## stannic oxide (space group Fddd, #70)
HSE06@PBE results
calculated smallest direct gap: 3.785 eV
experiment: SnO2 (P42/mnm): band gap 3.6 eV (0 K)

## ZrSSe, 2D slab
HSE06@PBE results
electron affinity: 4.7 eV

## Ru6PtNiSi4 (space group Pm, #6)
DFT-PBE results
mean distance from the Pt site to its 13 nearest neighbours: 2.726 Å

## CsPbBr3 (space group I4/mcm)
GLLB-SC results
calculated band gap: 3.4 eV

## Zn2AsBr (space group R3m)
PBEsol+D3(BJ) results
remark: doubtful: it includes the strain energy of another functional's geometry
formation energy: -0.3 eV per atom

## HfRhGe (space group P-62m)
DFT-PBEsol results
density of states within about 0.2 eV of the Fermi level: 0.643 states/eV per atom

## fcc copper, at 4 GPa
PBE+D3(BJ) results
density of states within about 0.2 eV of the Fermi level: 0.292 states/eV per atom
mean Fermi velocity: 11.01 10⁵ m/s

## zirconium trichloride (space group P6_3/mcm, #193), -3.6% biaxial strain in the (10-10) plane, other dimensions held
PBE+D3(BJ) results
calculated band gap: 0.0 eV